formula, case, method, remark, binding energy Eb of the fluorine 1s level with respect to the vacuum level of the surface without adsorbates (calibrated to one measured line) [eV]
"fluorinated monoclinic HfO2(-111), with 18.3 F per nm²", "surface F atom (bonded to 2 Hf; 0.3 Å below the adsorbate-free surface's top heavy atom; one of 2 alike) beside intact adsorbed MgCp2, coverage 0.76 per nm²", HSE06 ΔSCF on r2SCAN+rVV10 geometries, "its lab check passed, but had no case like this; the surface is metastable, as it has a lower form; partly dissociated, with a bond stretched by over 18%; a bond of the surface opens", 692.10